{"compound": "Ba4BiO6", "space_group": "R-3c", "system": "-2.4% biaxial strain in the (10-10) plane", "method": "BLYP", "DOS within ~0.4 eV of EF [states/eV per atom]": 0.235}
{"compound": "NiPd2Fe", "space_group": "P4/mmm", "method": "r²SCAN", "elastic stiffness constant C13 [GPa]": 162.6, "elastic stiffness constant C33 [GPa]": 256.6, "elastic stiffness constant C44 [GPa]": 108.4, "highest spin moment of any atom [μB]": 3.487, "orbital contribution to the magnetic moment of the most magnetic element [μB]": 0.054, "Poisson's ratio (Voigt–Reuss–Hill average)": 0.318}
{"compound": "Mg3Y3RhAgCu", "space_group": "P-6", "method": "vdW-DF3-opt2", "average volume per atom [Å^3/atom]": 21}
{"compound": "Pb2SSe", "system": "free-standing 2D crystal, in-plane εxx = εyy = +1.6%", "method": "HSEsol", "calculated direct band gap [eV]": 1.924}